Calculated properties

Crystal & Space group & System & Method & Remark & Result \\
\hline
Si & - & Os at a substitutional site, in the q = 0 charge state & DFT-r2SCAN & such values missed their lab check; one k-point can split like atoms by about 0.3 eV; the frozen core may make Si's shifts 10 to 20% too large & initial-state Si 2p binding-energy shift from the perfect crystal (mean over 4 atoms 2.3 Å from the defect's centre) -0.17 eV; initial-state Si 2p binding-energy shift from the perfect crystal (mean over 11 atoms 3.8 Å from the defect's centre) -0.03 eV; initial-state Si 2p binding-energy shift from the perfect crystal (one atom 3.9 Å from the defect's centre) -0.04 eV; initial-state Si 2p binding-energy shift from the perfect crystal (one atom 4.5 Å from the defect's centre) -0.04 eV \\
low quartz (SiO$_{2}$) & - & Mg–vacancy complex (Mg$_{Si}$–Vac$_{O}$), in the q = 0 charge state & DFT-r2SCAN & such values missed their lab check; an unsure alignment & initial-state Si 2p binding-energy shift from the perfect crystal (one atom 3.3 Å from the defect's centre) 0.21 eV; initial-state Si 2p binding-energy shift from the perfect crystal (one atom 3.4 Å from the defect's centre) 0.42 eV; initial-state O 1s binding-energy shift from the perfect crystal (one atom 3.7 Å from the defect's centre) -2.34 eV; initial-state Si 2p binding-energy shift from the perfect crystal (one atom 3.7 Å from the defect's centre) 0.40 eV; initial-state Si 2p binding-energy shift from the perfect crystal (one atom 3.9 Å from the defect's centre) -1.25 eV; initial-state O 1s binding-energy shift from the perfect crystal (one atom 4.1 Å from the defect's centre) 2.89 eV \\
beta-Si$_{3}$N$_{4}$ & P6$_{3}$/m & B–vacancy complex (B$_{Si}$–Vac$_{N}$), charge q = 0, host site N (CN 3, d(N–Si) = 1.73 Å) & DFT-r2SCAN & such values missed their lab check; the frozen core may make Si's shifts 10 to 20% too large & initial-state Si 2p binding-energy shift from the perfect crystal (mean over 2 atoms 2.4 Å from the defect's centre) 0.13 eV; initial-state Si 2p binding-energy shift from the perfect crystal (mean over 2 atoms 3.4 Å from the defect's centre) -0.07 eV \\